Computed values

| formula | symmetry | case | method | result | experiment |
|---|---|---|---|---|---|
| silver barium bromide (AgBa2Br5) | No. 15 | - | r2SCAN | static εr 9.3 | - |
| CsCN (cesium cyanide) | No. 59 | - | LDA | formation energy -0.25 eV per atom | CsCN (Pm-3m): formation enthalpy = -27 kcal/mol, or -0.39 eV/atom (298 K) |
| beryllium carbide (Be2C3) | No. 58 | - | PBEsol | compression modulus 148 GPa | - |
| TiAu5 | Cmmm | at 20 GPa | CHGNet 0.3.0 (machine-learned potential) | lowest zone-center optical phonon frequency (negative if imaginary) 65.46 1/cm | - |